## Ga4SeS3 (Cm, No. 8), two-dimensional structure, thickness 1 layer
r²SCAN+rVV10 results
hole mass (harmonic mean over directions): 3.949 m_e

## TaNbV2O10 (P1, No. 1)
DFT-PBEsol results
remark: doubtful
hole mass (harmonic mean over directions): 2.126 m_e

## InAlO3 (R32, No. 155)
WC results
remark: doubtful
hole mass (harmonic mean over directions): 1.748 m_e

## HfZrSn3S5Se5 (P3m1, No. 156)
PBE+D3(BJ) results
hole mass (harmonic mean over directions): 0.337 m_e
energy of mixing from Zr2Sn3S5Se5 and Hf2Sn3S5Se5 in the P3m1 structure: 0.877 meV/atom

## Al5InP4As2 (Cm)
PBE+D3 results
hole mass (harmonic mean over directions): 0.277 m_e
energy of mixing from In3P2As and Al3P2As in the Cm structure: 19.99 meV/atom

## ferroelectric LiTaO3
DFT-r2SCAN results
remark: doubtful
hole mass (harmonic mean over directions): 1.959 m_e

## MgCd3Zn4O8 (R-3m)
mBJ results
remark: doubtful
hole mass (harmonic mean over directions): 0.890 m_e

## Ga4AlP3Sb2 (Cm, No. 8)
DFT (LDA) results
hole mass (harmonic mean over directions): 0.156 m_e

## Sn2Ge2SeTe3 (Cm, No. 8)
GLLB-SC results
hole mass (harmonic mean over directions): 0.260 m_e

## Bi2Sb2SeTe5 (Pm, No. 6), two-dimensional structure, thickness of 3 layers
DFT (LDA) results
hole mass (harmonic mean over directions): 0.886 m_e

## HfS3 (P21/m)
DFT (LDA) results
hole mass (harmonic mean over directions): 0.656 m_e

## SnSSe (P3m1), sheet, 3 layers
PBE+D3(BJ) results
hole mass (harmonic mean over directions): 0.361 m_e

## CsKPO3F (Pnma)
LAK results
remark: doubtful
hole mass (harmonic mean over directions): 5.257 m_e

## Ga5P3As2 (R3m, No. 160)
DFT-PBE results
hole mass (harmonic mean over directions): 0.136 m_e

## Al3GaN4 (Cm, No. 8)
DFT (LDA) results
hole mass (harmonic mean over directions): 0.681 m_e

## Na3LiS4 (P-6m2)
DFT-PBEsol results
hole mass (harmonic mean over directions): 0.791 m_e

## rhombohedral MoS2, two-dimensional structure, thickness of 5 layers
LDA (VWN) results
hole mass (harmonic mean over directions): 0.685 m_e

## InGa2Al2P5 (Cm)
DFT-PBE results
hole mass (harmonic mean over directions): 0.267 m_e

## CrOCl (Pmmn, No. 59), two-dimensional structure, thickness 1 layer
vdW-DF-C09 results
hole mass (harmonic mean over directions): 0.556 m_e
largest spin moment on one atom: 2.846 μB

## Sb2SeSI2 (Pmn21, No. 31)
RPBE results
hole mass (harmonic mean over directions): 0.770 m_e

## Sn3ZnO4 (Amm2)
PBE+D3 results
hole mass (harmonic mean over directions): 0.838 m_e

## Zn2InGaAl2O8 (C2/m, No. 12)
PBE+D3(BJ) results
remark: doubtful
hole mass (harmonic mean over directions): 2.145 m_e

## ZrSeS2 (Pm, No. 6)
r²SCAN+D3(BJ) results
hole mass (harmonic mean over directions): 0.615 m_e

## CaCdCl4 (C2/m, No. 12)
PBEsol+D3(BJ) results
remark: doubtful
hole mass (harmonic mean over directions): 1.524 m_e